Computed values

Ga2OSc6 (#225), neutral O vacancy defect, 36-site supercell, all Δμ = 0 relative to the elemental phases by SevenNet-l3i5 (machine-learned potential) -> formation enthalpy 6.50 eV
AuCu9Pt2 (#123), neutral Pt vacancy defect, 48-site supercell, all Δμ = 0 relative to the elemental phases by r²SCAN+SOC (remark: doubtful: it includes the strain energy of another functional's geometry) -> formation enthalpy 2.06 eV